| compound | symmetry | method | remark | energy relative to the composition-weighted average of Sc4C3 and Lu4C3 in their I-43d forms [meV per atom] |
|---|---|---|---|---|
| Sc3Lu5C6 | P1, no. 1 | r2SCAN-L | doubtful: it includes the strain energy of another functional's geometry | 10.71 |